DFT results

Task: estimate the PBEsol result for Ge on the B site in hexagonal NaBC in P6_3/mmc (substituted fraction x = 1/18).
Answer: substitution energy 2.9 eV

Task: estimate the r²SCAN result for N on the O site (site 2 of 3) in monoclinic HfBaAs2O8 in C2/m (substituted fraction x = 1/24) (remark: doubtful: two programs disagree under PBEsol).
Answer: largest spin moment on one atom 0.592 μB

Q: What does HSE12 give for the (11-20) surface of Zr2O in P-3m1 (8.2 Å film) (remark: doubtful: it includes the strain energy of another functional's geometry)?
A: The surface energy is 2.0 J/m².

Task: estimate the vdW-DF2 result for the (11-20) face of hexagonal Ti4GeC2Bi in P-6m2 (4.7 Å thick film).
Answer: density of states within about 0.2 eV of the Fermi level 0.612 states/eV per atom

Task: estimate the LDA result for a sheet of Ga2S2Te in R-3m (1 layer).
Answer: density of states within about 0.2 eV of the Fermi level 0.257 states/eV per atom

Q: What does WC give for neutral Nb on the Cu site in tetragonal CuMoNb2 in P4/mmm (calculated in a cell of 32 atoms)?
A: The density of states within about 0.4 eV of the Fermi level is 0.778 states/eV per atom.

Q: What does DSH give for orthorhombic NaHSe in Ama2?
A: The calculated widest gap near the Fermi level is 5.484 eV and the calculated gap between filled and empty levels is 5.484 eV.

Task: estimate the EAM (force field) result for tetragonal Al2PdZr2 in P4/mbm (remark: doubtful: the cell is unstable against strain in DFT).
Answer: elastic constant C11 -117.9 GPa, elastic constant C12 327.1 GPa, elastic constant C13 100.6 GPa, elastic constant C33 116.0 GPa and elastic constant C44 29.79 GPa

Task: estimate the r²SCAN+D3(BJ)-ATM result for S on the Te site (next to 4 Hg) in tetragonal HgCdSeTe in P-4m2 (substituted fraction x = 1/8).
Answer: substitution energy -0.1 eV

Q: What does r²SCAN give for a (0001) film of Ag3Ga2 (about 11 Å thick, with Al for the outermost Ga) (remark: doubtful: the cells may differ in a second way, such as a distortion that only some of them made, so their differences needn't come from the stated change)?
A: The density of states within about 0.2 eV of the Fermi level is 0.303 states/eV per atom.

Task: estimate the HSEsol result for the (100) face of tetragonal Al3PdSr in I4mm (13.0 Å thick film) (remark: doubtful).
Answer: density of states within about 0.2 eV of the Fermi level 0.407 states/eV per atom

Task: estimate the PET-OMAD-S+D3(BJ) (machine-learned potential) result for the (11-20) face of rhombohedral ScKS2 in R-3m (3.8 Å thick film).
Answer: surface energy 0.7 J/m²

Q: What does PBEsol give for P on the Se site (site 2 of 6) in monoclinic Cd2MgSe3 in Cm (substituted fraction x = 1/12) (remark: doubtful: it relaxed to a cell whose proportions differ from the given one's by over 8%)?
A: The substitution energy is 2.2 eV.

Q: What does PBEsol give for the (11-20) face of trigonal Bi2Y3S in P-3m1 (8.4 Å thick film)?
A: The density of states within about 0.2 eV of the Fermi level is 0.358 states/eV per atom.

Q: What does r²SCAN+rVV10 give for the (001) surface of BaNiGe in Cmce (11.6 Å film)?
A: The density of states within about 0.2 eV of the Fermi level is 0.919 states/eV per atom.

Task: estimate the r²SCAN result for Ti6Fe4AlIn in I4/mmm.
Answer: density of states within about 0.4 eV of the Fermi level 0.613 states/eV per atom and energy of mixing from Ti3Fe2Al and Ti3Fe2In in the P4/mmm structure 11.69 meV/atom

Q: What does PBEsol give for trigonal PtSc6Te2 in P31m?
A: The density of states within about 0.4 eV of the Fermi level is 1.080 states/eV per atom.

Q: What does PET-OMAD-S (machine-learned potential) give for tetragonal Pt4V in I4/m?
A: The bulk modulus is 276 GPa.

Q: What does MACE-MPA-0 (machine-learned potential) give for monoclinic In2AlPdRhPtZr3 in Pm?
A: The volume is 19 Å³ per atom.

Task: estimate the HSE06+D3 result for BiSe2 in C2/m.
Answer: calculated band gap 1.3 eV

Task: estimate the rVV10 result for N on the S site (site 8 of 9) in a sheet of Mo3W2S9Se (doped with 11.1% nitrogen) (remark: doubtful).
Answer: work function 5.8 eV

Q: What does r²SCAN give for a (001) film of Sr3Au2Ge2 (about 14 Å thick (on the ordered crystal's own axes), with Ca for the outermost Sr)?
A: The calculated band gap is 0.0 eV.

Task: estimate the r²SCAN result for a neutral Ru vacancy (next to 6 Ru, 2 Sb and 6 Ti) in orthorhombic Ru6Ti5Sb in Immm (24-atom host supercell, chemical potentials taken from the elemental phases).
Answer: defect formation energy 1.4 eV

Q: What does rev-vdW-DF2 give for Se substituting for P in As5P in Aem2 (1 in 6)?
A: The substitution energy is 0.1 eV.

Task: estimate the Stillinger-Weber (force field) result for hexagonal Zn3SeTe2 in P6_3mc.
Answer: lowest optical phonon at the zone centre (negative if imaginary) 32.27 cm⁻¹

Q: What does PBEsol+DMFT give for the (110) surface of RuFeIr4 in Pmmm (4.4 Å film)?
A: The largest lasting moment of a d shell in the paramagnet is 2.204 μB and the largest instantaneous moment of a d shell is 2.618 μB.

Task: estimate the PBEsol result for a free-standing 2D crystal of U4O8BrCl3.
Answer: net moment 0.2 μB per atom

Q: What does HSE06 give for the (001) face of cubic FeYF6 in Fm-3m (8.2 Å thick film)?
A: The calculated band gap is 4.9 eV.

Task: estimate the SG4 result for the (001) face of orthorhombic Sn2AuPd8 in Immm (17.9 Å thick film) (remark: doubtful: it includes the strain energy of another functional's geometry).
Answer: surface energy 1.7 J/m²

Task: estimate the r²SCAN+D3(BJ)-ATM result for W on the Ta site in tetragonal AlTa4Si in P4/mcc (substituted fraction x = 1/16).
Answer: density of states within about 0.4 eV of the Fermi level 0.556 states/eV per atom

Q: What does rMS-RPBEl give for neutral Ni on the Ir site in orthorhombic Al2InNiIr2Ti3 in Amm2 (calculated in a cell of 27 atoms)?
A: The density of states within about 0.4 eV of the Fermi level is 0.461 states/eV per atom.

Task: estimate the r²SCAN+rVV10 result for PbMnBr4 in P2/m.
Answer: largest spin moment on one atom 4.625 μB